Task: estimate the r2SCAN result for Zr<sub>2</sub>Co<sub>3</sub>Si<sub>4</sub> (No. 64).
Answer: volume 13.3 Å3/atom

Q: What does PBE0 give for Se substituting for I (site 2 of 3) in Ta3TeI7 (P63mc) (1 in 28)?
A: The theoretical maximum gap around the Fermi energy is 1.473 eV, the theoretical HOMO-LUMO energy gap ΔE<sub>HL</sub> is 1.473 eV, the total spin magnetic moment of the cell is 1 μB and the max. atomic spin moment m<sub>s</sub> is 0.288 μB.

Task: estimate the LDA result for Ta<sub>3</sub>NbC<sub>5</sub> (No. 8) (remark: doubtful: it includes the strain energy of another functional's geometry).
Answer: mixing energy relative to Ta<sub>4</sub>C<sub>5</sub> and Nb<sub>4</sub>C<sub>5</sub> in the I4/m structure 0.462 meV atom⁻¹

Task: estimate the N12 result for Cs2LiAgBr2Cl2 (Pmm2) (remark: doubtful: it includes the strain energy of another functional's geometry).
Answer: mixing energy relative to Cs<sub>2</sub>LiAgBr<sub>4</sub> and Cs<sub>2</sub>LiAgCl<sub>4</sub> in the P4mm structure 10.95 meV atom⁻¹

Task: estimate the rev-vdW-DF2 result for Nb<sub>2</sub>Sn<sub>2</sub>TeS<sub>5</sub>Se<sub>2</sub> (No. 8).
Answer: N(E) within ~0.4 eV of E<sub>F</sub> 0.364 states/eV per atom and mixing energy relative to NbSnS<sub>3</sub>Se and NbSnTe<sub>3</sub>Se in the Pm structure 9.311 meV atom⁻¹

Task: estimate the HISS result for a sheet of SrBiSe2F (remark: doubtful: the cell's symmetry or starting geometry may have kept it from a lower structure).
Answer: theoretical maximum gap around the Fermi energy 1.328 eV and theoretical HOMO-LUMO energy gap ΔE<sub>HL</sub> 1.328 eV

Q: What does PBEsol give for NaSi6 (Cmcm)?
A: The volume is 18.8 Å3/atom.

Q: What does HSE06 give for BaSrBiCl (Cm)?
A: The harmonic mean of the directional hole effective masses is 0.479 m₀.